First-principles data

formula & space group & theory & result \\
\hline
bismuth mercury telluride Bi$_2$HgTe$_4$ & R$\bar{3}$m, no. 166 & vdW-DF-cx & calculated density 8.38 g/cm3; density of states at the Fermi level 0.05 per eV per atom \\
Tl$_2$Ca$_7$N$_2$Te & Cmmm, no. 65 & r2SCAN+rVV10 & calculated density 5.00 g/cm3; E$_{hull}$ (compound itself excluded from the hull) 3 meV/atom; E$_{coh}$ per atom 3.70 eV/atom; density of states at the Fermi level 0.11 per eV per atom \\
Y$_2$CF & R$\bar{3}$m, no. 166 & r²SCAN & calculated density 4.84 g/cm3; E$_{hull}$ (compound itself excluded from the hull) 10 meV/atom; E$_{coh}$ per atom 6.02 eV/atom; density of states at the Fermi level 0.28 per eV per atom \\
HoCd & Pm-3m & r²SCAN & calculated density 9.06 g/cm3; density of states at the Fermi level 0.81 per eV per atom \\